Within rVV10+SOC, a sheet of UNI [P4/nmm] (2 layers) (remark: doubtful) is found to have a vacuum work function of 4.37 eV.
The (10-10) surface of RuCuZn2 [R-3m] (7.7 Å film) was studied in DFT-r2SCAN, where its vacuum work function equals 4.45 eV.
Within DFT-r2SCAN, a (100) thin film of Y8Ag2Ga (about 8 Å thick (on the ordered crystal's own axes)) is found to have a vacuum work function of 3.23 eV.
Within AM05, monoclinic Y4PdNi(001) [C2/c] (7.7 Å film) is found to have a vacuum work function of 2.48 eV.
Within DFT-HSE06, orthorhombic VNbO4(100) [Cmm2] (13.1 Å film) is found to have a vacuum work function of 5.05 eV.
tetragonal HfPd2Au(110) [P4/mmm] (7.3 Å film) was studied in HSE12s, where its vacuum work function equals 4.52 eV.
The (110) surface of Ti3TaCoAl5 [P4mm] (5.9 Å film) was studied in DFT-PBEsol, where its vacuum work function equals 4.24 eV.
A 2D slab of trigonal AsSeCl [P3m1] (3 layers) was studied in rev-vdW-DF2 (remark: doubtful), where its vacuum work function equals 4.28 eV.
A (001) thin film of ordered LaP0.8As0.2 (about 11 Å thick ({110} on the underlying cubic axes), with Ce for the outermost La) was studied in DFT-r2SCAN, where its vacuum work function equals 3.38 eV.
The (100) surface of TiCo5 [Cmmm] (7.0 Å film) was studied in DFT-r2SCAN (remark: doubtful), where its vacuum work function equals 4.18 eV.
Within DFT-PBEsol, the (100) surface of Cu8In [I4/mmm] (7.8 Å film) (remark: doubtful) is found to have a vacuum work function of 4.57 eV.
tetragonal Fe5Pt3PdNi(110) [P4mm] (5.6 Å film) was studied in DFT-HSE06, where its vacuum work function equals 4.68 eV.
tetragonal Ti5AlSb2(101) [I4/mcm] (11.5 Å film) was studied in vdW-DF-cx, where its vacuum work function equals 3.53 eV.
A sheet of CoTe [P4/nmm] (3 layers) was studied in r2SCAN+rVV10, where its vacuum work function equals 4.24 eV.
tetragonal Sc5GeS4(110) [I4/m] (11.7 Å film) was studied in r2SCAN+D3(BJ)-ATM, where its vacuum work function equals 2.60 eV.
Within DFT-HSE06, cubic CoNiZnGe(110) [F-43m] (8.1 Å film) is found to have a vacuum work function of 4.72 eV.
A 2D slab of monoclinic HfPtSe3Te [Cm] (2 layers) was studied in vdW-DF2 (remark: doubtful), where its vacuum work function equals 5.00 eV.
Within vdW-DF-C09, a (100) thin film of NiAu2In (about 8 Å thick ({110} on the underlying tetragonal axes), with Al for the outermost In) is found to have a vacuum work function of 4.75 eV.
Within DFT-r2SCAN, rhombohedral V3Cr2Al2(11-20) [R-3m] (10.5 Å film) (remark: doubtful) is found to have a vacuum work function of 4.60 eV.
trigonal ZrTaCSn(11-20) [P-3m1] (8.2 Å film) was studied in vdW-DF-C09, where its vacuum work function equals 3.54 eV.
A (001) thin film of ZrIn2 (about 14 Å thick, with Sn for the outermost In) was studied in HISS, where its vacuum work function equals 3.82 eV.
Within HSEsol, the (110) surface of Ti5Ru4Al [P4/mmm] (6.5 Å film) is found to have a vacuum work function of 4.71 eV.
Within DFT-HSE06, the (110) surface of quaternary Heusler MnRhCoSn [F-43m] (4.3 Å film) (remark: doubtful) is found to have a vacuum work function of 4.38 eV.
A (10-11) thin film of La3Y2 (about 9 Å thick ({733} on the underlying cubic axes), with Lu for the outermost Y) was studied in DFT-PBEsol, where its vacuum work function equals 3.13 eV.
monoclinic Ta4Mo3(100) [C2/m] (5.1 Å film) was studied in DFT-PBEsol, where its vacuum work function equals 4.29 eV.
A (101) thin film of TaAl6 (about 8 Å thick ({771} on the underlying cubic axes)) was studied in DFT-r2SCAN, where its vacuum work function equals 3.99 eV.
rhombohedral RhCo2Al4(10-11) [R-3m] (10.4 Å film) was studied in DFT-r2SCAN, where its vacuum work function equals 4.04 eV.
monoclinic Ru3Co2Ni2(010) [Cm] (6.4 Å film) was studied in DFT-PBEsol, where its vacuum work function equals 4.65 eV.
trigonal Ru2Rh(10-11) [P-3m1] (9.2 Å film) was studied in DFT (LDA), where its vacuum work function equals 4.97 eV.
Within DFT-PBEsol, the (100) surface plane of kullerudite (NiSe2) (4.8 Å film) is found to have a vacuum work function of 4.98 eV.
The (11-20) surface of Au2AgZn [R-3m] (5.8 Å film) was studied in DFT (LDA), where its vacuum work function equals 4.52 eV.
Within DFT-r2SCAN, tetragonal CuZn8(110) [I4/mmm] (11.4 Å film) is found to have a vacuum work function of 4.44 eV.